Computed values

With r²SCAN+rVV10, we obtain for Mg₃Te₄ (R3̄m) a calculated bandgap of 0.0 eV.

Calculations on Li₂CaZrF₈ (I4̄) with HSE06 yield a calculated bandgap of 8.6 eV.

With HSE06, we obtain for NaNbTe2 (P63/mmc) a calculated bandgap of 0.8 eV.

With r²SCAN, we obtain for NaSr₇Ir₄Ta₄O₂₄ (P1) a calculated bandgap of 0.0 eV.